Simulation summary

Within GGA-PBEsol, Na₆SrF₈ (R-3) is found to have an average volume per atom of 14.0 A^3/atom. ordered Ti₁.₅Hf₀.₅In (P4/mmm) was studied in r²SCAN (remark: doubtful), where its ω_p ∥ c equals 2.403 eV and its product of resistivity and electron mean free path along the c direction equals 34.49 10⁻¹⁶ Ω m². ZnRuZr₂ (P4/mmm) (on the lattice of Ti2RuZn) was studied in GGA-PBEsol, where its e-ph resistivity at 300 K (I ∥ ab) equals 14.79 μΩ-cm, its phonon-limited electrical resistivity ρ_c at 300 K equals 21.46 μΩ-cm, its electron-phonon coupling constant λ equals 0.313 and its 300 K electron mean free path equals 8.875 nm. Within r²SCAN, Ag₄NaCl₅ (I4/mmm) is found to have a computed direct gap E_g,dir of 2.964 eV.